Simulation summary

| compound | case | functional | remark | result |
|---|---|---|---|---|
| amorphous SiO2 with 1.4 free OH per nm² | etch step (*O)3SiF + HF(g) + H2O(g) → (*O)2SiF2 + *OH + H2O(g) (HF breaking the Si-O back bond, with H2O as the proton's relay), at the Si that starts bonded to F at 1.58, O at 1.62, O at 1.64 and O at 1.66 Å, whose 1.66 Å bond breaks, 1.45 nm² cell | transition-state theory on rev-vdW-DF2//r2SCAN+rVV10 | r2SCAN+rVV10 missed its lab check on barriers; a lower adsorbed state, with the proton already passed, may exist; one patch of a glass that a learned potential made; one site of one small amorphous model; the surface is metastable, as it has a lower form | log10 of the rate constant of crossing the barrier in s⁻¹ (from the adsorbed state, 25 °C) 6.0; log10 of the rate constant of crossing the barrier in s⁻¹ (from the adsorbed state, 250 °C) 8.6; log10 of the rate constant of crossing the barrier in s⁻¹ (from the adsorbed state, 600 °C) 9.9 |
| H-covered Si(100)-(2×1) at 1 ML (one H per dimer atom) | reaction Si-H* + HfCl4 → Si-Cl* + HfHCl3 (ligand's swap with surface hydrogen), surface supercell of 1.18 nm² | transition-state theory on r2SCAN+rVV10 | not checked against measurements; the products lie above the transition state | log10 of the rate constant of crossing the barrier in s⁻¹ (from the adsorbed state, 300 °C) 2.1; log10 of the rate constant of crossing the barrier in s⁻¹ (from the adsorbed state, 400 °C) 3.6 |
| otherwise clean Si0.5Ge0.5(001)-2×1, strained to the lattice of Si (−2.0%) | reaction H* + H* → H2(g) (recombinative desorption) at the two atoms of one dimer (Ge-H and Ge-H), 2.36 nm² cell | transition-state theory on HSE06-D3(BJ)//r2SCAN+rVV10 | r2SCAN+rVV10 missed its lab check on barriers; a higher saddle may lie on the way; one random arrangement of the alloy; other bonds change too; the surface rearranged as it relaxed | log10 of the rate constant of crossing the barrier in s⁻¹ (400 °C) -0.8; log10 of the rate constant of crossing the barrier in s⁻¹ (600 °C) 2.6; log10 of the rate constant of crossing the barrier in s⁻¹ (800 °C) 4.7; log10 of the rate constant of crossing the barrier in s⁻¹ (1000 °C) 6.1 |